Computed values

Ta,N-codoped t-HfO2 (P42/nmc) with 12.5% Ta on the cation sublattice and 6.25% N on the anion sublattice, stress-free, Hf28Ta4O60N4 SQS supercell, one configuration by DFT (r2SCAN) (remark: the same calculation in r2SCAN+rVV10 missed its lab check; the tetragonal cell is distorted, and is tetragonal only on average) -> mean static permittivity (at fixed strain) 37.3, lowest principal static permittivity (at fixed strain) 18.9, middle principal static permittivity (at fixed strain) 32.9, highest principal static permittivity (at fixed strain) 60.2